DFT results

r²SCAN run on MoPt3 (C2/m, No. 12) finished: magnetic moment = 0.00 μB/atom
HSE06 run on Mg2Au3TaO6 (C2/m, No. 12) finished: magnetic moment = 0.00 μB/atom
r2SCAN+U run on Fe2VO4(AsO4) (Pmmn, No. 59) finished: magnetic moment = 0.00 μB/atom
r²SCAN run on Co2Ni2BeSi3 (Pn-3m) finished: magnetic moment = 0.00 μB/atom
r²SCAN run on SnPO4 (P2_1/c, No. 14) finished: magnetic moment = 0.00 μB/atom
r²SCAN run on ordered Ba0.75Sr0.25HfO3 (I4/mmm, No. 139) finished: magnetic moment = 0.00 μB/atom
r2SCAN+U run on scheelite-type CaMoO4 (I4_1/a, No. 88) finished: magnetic moment = 0.00 μB/atom
r2SCAN+rVV10 run on Na2AgSbS4 (I-4, No. 82) finished: magnetic moment = 0.00 μB/atom
r²SCAN run on Na5Nb8O16 (P-3m1, No. 164) finished: magnetic moment = 0.00 μB/atom
r2SCAN+rVV10 run on AgSbS (Pnma, No. 62) finished: magnetic moment = 0.00 μB/atom
r2SCAN+rVV10 run on AgAlS2 (Pna21) finished: magnetic moment = 0.00 μB/atom
r2SCAN+rVV10 run on PbPtSnO6 (P4_2nm, No. 102) finished: magnetic moment = 0.00 μB/atom
r²SCAN run on LiGd2SiB3O10 (P-1, No. 2) finished: magnetic moment = 0.00 μB/atom
r²SCAN run on Ir3Ge7 (Im-3m, No. 229) finished: magnetic moment = 0.00 μB/atom
r²SCAN run on ScHfGe (I4/mmm) finished: magnetic moment = 0.00 μB/atom
r2SCAN+D4 run on LaSbTe (P4/nmm) finished: magnetic moment = 0.00 μB/atom
r²SCAN run on Rh (Fm-3m) finished: magnetic moment = 0.00 μB/atom
r²SCAN run on Sc2HfWReOs3 (R3m) finished: magnetic moment = 0.00 μB/atom
r²SCAN run on calcium-ferrite-type CaGa2O4 (Pnma) finished: magnetic moment = 0.00 μB/atom
r²SCAN run on RhPt5Cu2Al2 (Amm2, No. 38) finished: magnetic moment = 0.00 μB/atom
r²SCAN run on S4O11 (P1, No. 1) finished: magnetic moment = 0.00 μB/atom
rev-vdW-DF2 run on ZnS (Pnma) finished: magnetic moment = 0.00 μB/atom
r²SCAN run on KV2O5 (C2/m, No. 12) finished: magnetic moment = 0.00 μB/atom
r²SCAN run on Ni24Ru3OsZn4 (Pm-3m, No. 221) finished: magnetic moment = 0.64 μB/atom